Simulation summary

α-cristobalite SiO2(101) with 4.9 single silanols per nm², band of the N-H stretch of NH bonded to N and Ru (one mode per cell) at the reacting site after the step O-Ru(EtCp)* + N2H4 → O-Ru(NHNH2)* + EtCpH (earlier: Ru(EtCp)(dmpd) binds at O-H and loses dmpd as Hdmpd; dmpd = 2,4-dimethylpentadienyl), 1.6 nm² cell; DFT (PBEsol) (remark: the product may have lower forms); average length of the stretching bonds: 1.033 Å